SnZrHf2S8 (space group P1); HSE06+D3(BJ); calculated VBM–CBM gap: 1.1 eV
SrCu2GeSb2 (space group P-3m1), +2% biaxial strain in the (0001) plane, other dimensions held; r2SCAN; calculated VBM–CBM gap: 0.0 eV